Calculated properties

- CuSc4AlTe8 (P-42m): r2SCAN formation energy from the elements -0.9 eV/atom
- Zn4HgSTe4 (R3m): r2SCAN formation energy from the elements -0.5 eV/atom